Simulation summary

We ran transition-state theory on ωB97M-V//r2SCAN+rVV10 on the reaction Ru(EtCp)* + H2 → RuH* + EtCpH on Ru(EtCp)(dmpd)-exposed amorphous HfO₂ (6.7 OH·nm⁻²) carrying O-Ru(EtCp)* from reaction with O-H*, with Hdmpd released (1.19 nm² slab cell, gas phase at 10 Pa) (remark: not checked against measurements; from a constrained structure, not a true saddle; one patch of a glass that a learned potential made; the reference surface relaxed to a lower form; with estimated vibrations) and found that its Arrhenius E_a of the reaction from the adsorbed state at 250 °C is 0.82 eV, its log k (base 10, k in s⁻¹) for the surface reaction from the adsorbed state at 250 °C is 5.0 and its log10 of the reactive uptake coefficient at 250 °C is -27.1.